First-principles data

Formula & Space group & Theory & Volume per atom [Å³ per atom] \\
\hline
rhombohedral GeBO$_3$ & No. 148 & HSE & 9.9 \\
orthorhombic BaSnGe & No. 62 & r²SCAN & 34.6 \\